Simulation summary

r2SCAN meta-GGA gives rhombohedral ZnIrMg₂O₆ in R3, rhombohedral (shear strain of +4.5% between the [112̄0] and [0001] directions) a DOS near EF (about ±0.2 eV) of 0.711 states/eV per atom, an energy difference ΔE with respect to the unstrained lattice of 3.374 meV per atom and a shear stress component of 2.312 GPa. PET-OMAD-S (machine-learned potential) gives triclinic ordered AgGaS₀.₅Te₁.₅ in P1, triclinic (P1 ordered phase, 67% dissimilar pairs) an average volume per atom of 27.4 A^3/atom.